Calculated properties

We ran ensemble Monte Carlo (on r2SCAN's valleys corrected by HSE06) on tetragonal GaHg2AgS4 (space group I-42m) (bands: hse06, direction: fastest, kelvin: 300, field: 100, length: 50) and found that its mean velocity of electrons over their first 50 nm at 100 kV/cm is 3.20 10⁷ cm/s and its electron mobility along the field by Monte Carlo is 670 cm²/(V s).

We ran ensemble Monte Carlo (on r2SCAN's valleys corrected by HSE06) on Cd2GaAsS2 (space group P3m1) and found that its mean velocity of electrons over their first 50 nm at 100 kV/cm is 4.20 10⁷ cm/s and its drift velocity of electrons at 100 kV/cm is 1.06 10⁷ cm/s.